DFT results

According to AM05, CaRh3GaGe (space group P-6m2) has a ΔEf of -0.64 eV atom⁻¹. According to PBEsol, Ca2Rh (space group Fm-3m) has a ΔEf of -0.17 eV atom⁻¹. At the PBEsol level, BiNbLu₂O₈ (space group No. 5) shows a ΔEf of -2.62 eV atom⁻¹. According to SevenNet-0 (machine-learned potential), TaAlSr₂O₆ (space group No. 123) has a ΔEf of -3.06 eV atom⁻¹. At the HSE06 level, IrAgCs₂Cl₆ (space group No. 164) shows a ΔEf of -1.31 eV atom⁻¹. According to PBEsol, NiPdLaP₂ (space group No. 119) has a ΔEf of -1.04 eV atom⁻¹. According to HSE06, Zn₄BeSSe₄ (space group No. 160) has a ΔEf of -0.88 eV atom⁻¹. According to PBEsol, Ga₂Cu₂Se₃S (space group No. 5) has a ΔEf of -0.50 eV atom⁻¹. According to r2SCAN, Mo₃TiCN (space group No. 44) has a ΔEf of -0.48 eV atom⁻¹. At the BLYP level, AlNb₂SiGe (space group No. 44) (remark: doubtful: it relaxed to a cell whose proportions differ from the given one's by over 8%) shows a ΔEf of -0.15 eV atom⁻¹. According to RPA@r2SCAN, Sn₂Au₂Ni (space group No. 187) has a ΔEf of -0.11 eV atom⁻¹. According to optB86b-vdW, Ag₂LaSrGe₂ (space group No. 164) has a ΔEf of -0.57 eV atom⁻¹.